crystal, system, method, remark, result
F-terminated m-HfO₂(1̄11) (18.3 F nm⁻²), "ligand transfer F* + BCl3 → Cl* + BFCl2, which hands Cl to a top Hf atom (originally bonded to 5 F and 3 O; already with 2 Cl in place of as many F; already 2.8 Å from its original site), periodic surface cell, 1.31 nm² in area", transition-state theory on ωB97M-V//r2SCAN+rVV10, "r2SCAN+rVV10 missed its lab check on barriers; a higher saddle may lie on the way; other bonds change too; the products lie above the transition state; the saddle covers only a later part of the step; the starting surface has a lower form; the surface is metastable, as it has a lower form", "common logarithm of the elementary-step rate constant in s⁻¹ at 150 °C, referenced to the adsorbed state 10.5; common logarithm of the elementary-step rate constant in s⁻¹ at 250 °C, referenced to the adsorbed state 11.0; common logarithm of the elementary-step rate constant in s⁻¹ at 350 °C, referenced to the adsorbed state 11.4"
vacant O site near the boundary between non-crystalline Al₂O₃ and non-crystalline InGa₃Zn₂O₈, "0.4 Å into the amorphous Al2O3 from interface 2, total charge +1, reaction: H in the O vacancy → the vacancy + H on a nearby anion", r2SCAN + transition-state theory with a kT/h prefactor, one path at one site in one model; not checked against measurements, log10 of the ZPE-corrected forward rate constant in s⁻¹ at 125 °C -8.6; log10 of the ZPE-corrected forward rate constant in s⁻¹ at 400 °C 0.4